{"formula": "Si3C2Sn", "sg": "P3m1", "case": "(11-20) surface, 3.5 Å film", "xc": "DFT (r2SCAN)", "density of states within about 0.2 eV of the Fermi level [states/eV per atom]": 0.405}